{"compound": "Ge₂SiN₄", "space_group": "Cc", "system": "neutral Si on the Ge site (site 2 of 2), 28-site supercell, all Δμ = 0 relative to the elemental phases", "method": "PBEsol", "E_form [eV]": -2.25}
{"compound": "Cd3ZnTe4", "space_group": "P-43m", "method": "HSE06@PBE", "theoretical energy band gap [eV]": 1.61}
{"compound": "LuZrPtAu3", "space_group": "Cm", "method": "SevenNet-l3i5 (machine-learned potential)", "remark": "doubtful: the cell and its end members may not have kept one structure", "enthalpy of mixing ΔH_mix from the C2/m end members LuZrAu₄ and LuZrPt₄ [meV atom⁻¹]": -35.62}
{"compound": "wurtzite GaN", "space_group": "P63mc", "system": "neutral Ga vacancy, 36-atom cell", "method": "PBE", "net spin magnetic moment per cell [μ_B]": 2.992, "largest local spin magnetic moment μ_spin [μ_B]": 0.238}
{"compound": "Mo₂CrB₁₂", "space_group": "Immm", "method": "PBEsol", "density ρ [g/cm³]": 5.139, "nearest-neighbor distance averaged over all atoms [angstrom]": 1.844, "lattice parameter a [angstrom]": 4.884, "lattice constant b [angstrom]": 5.671, "cell length c [angstrom]": 8.717, "average distance from Cr to its 12 nearest neighbors [angstrom]": 2.201}
{"compound": "GaNaTe₂", "space_group": "I4̄2d", "method": "PBEsol", "volume [Å³/atom]": 33.0}
{"compound": "Si3C", "space_group": "R3m", "system": "(11-20) surface, 6.6 Å film", "method": "PBEsol", "surface energy γ [J/m2]": 1.13}
{"compound": "ordered Ta₀.₅Nb₀.₅WC₂", "space_group": "P3m1", "method": "PBEsol", "electronic density of states near the Fermi level (within about 0.4 eV) [states/eV per atom]": 0.355}
{"compound": "Nb₂TiCN₂", "space_group": "P3̄m1", "system": "Mn substituting for Ti, 1 of 4 replaced", "method": "PBE", "electronic density of states near the Fermi level (within about 0.4 eV) [states/eV per atom]": 0.415, "spin polarization near the Fermi level [%]": -0.67, "net spin magnetic moment per cell [μ_B]": 4.072, "largest local spin magnetic moment μ_spin [μ_B]": 3.816}
{"compound": "SnNi₃ (0001)", "space_group": "P6₃/mmc", "system": "4.2-Å-thick slab", "method": "SevenNet-l3i5 (machine-learned potential)", "surface energy γ [J/m2]": 1.21}
{"compound": "In₂Cu₃ScO₆ (010)", "space_group": "C2/m", "system": "4.9-Å-thick slab", "method": "LDA", "EA [eV]": 4.29}
{"compound": "Co₂Ti₃Si₃", "space_group": "Cmcm", "method": "SevenNet-l3i5 (machine-learned potential)", "heat of formation [eV atom⁻¹]": -0.84}